In2AlBSb4 (Cm), (010) surface, 6.4 Å film | HSE06 (remark: doubtful) | calculated electronic band gap: 0.21 eV
W$_{2}$NbTa(110) (#123), 9.1 Å thin film | HSE06 | calculated electronic band gap: 0.00 eV
MgK$_{2}$GeS$_{4}$ (#121) | r²SCAN | calculated smallest direct gap: 3.364 eV
IrV$_{9}$(100) (#12), 12.0 Å thin film | HSE06 (remark: doubtful: it includes the strain energy of another functional's geometry) | E$_{surf}$: 3.49 J/m²
ytterbium trialuminide (YbAl$_{3}$), (311) thin film, thickness: approx. 8 Å | r²SCAN | near-Fermi-level density of states (DOS, window half-width ≈ 0.2 eV): 0.793 states/eV per atom
InVF$_{3}$ (#12) | vdW-DF | net spin moment: 0.50 μB per atom
Al$_{12}$Co$_{7}$ (#2), zinc-on-aluminum substitution (site 4 of 6), site fraction 1/24 | r²SCAN | a: 4.690 Å | cell parameter along the b axis: 6.304 Å | cell length c: 8.664 Å | average distance from the impurity site to the 5 nearest atoms: 2.508 Å | relative change in volume per atom: 0.676 %
CuRhMg$_{4}$ (#97) | PET-MAD-S 1.6 (machine-learned potential) | lowest optical phonon frequency at Γ (imaginary shown as negative): 107.8 cm-1